tetragonal CaPtZnAl2 (I4mm, No. 107); HSEsol+SOC; calculated Eg: 0.00 eV